First-principles data

Q: What does r2SCAN give for Cu₂GeSe₃ (#36)?
A: The me* is 0.07 mₑ.